SiSn (space group P4122) (+3.6% shear strain between [100] and [001]) was studied in SG4, where its total energy per atom referenced to zero strain equals 3.835 meV per atom and its shearing stress (τ) equals 1.340 GPa.

Within PBEsol, ε-Au3In ((001) in-plane biaxial strain of +0.75%) (remark: doubtful) is found to have a total energy per atom referenced to zero strain of 1.013 meV per atom.

Within PET-OMAD-S (machine-learned potential), As1 Cs2 P1 Sr2 (space group #99) ((001) in-plane biaxial strain of -2.25%) is found to have a total energy per atom referenced to zero strain of 4.203 meV per atom and a mean in-plane stress (negative in compression) of -0.793 GPa.

L12 PtNi3 (space group Pm-3m) (+2.4% shear strain between [110] and [001]) was studied in PET-OMat-S (machine-learned potential), where its total energy per atom referenced to zero strain equals 2.561 meV per atom and its shearing stress (τ) equals 2.821 GPa.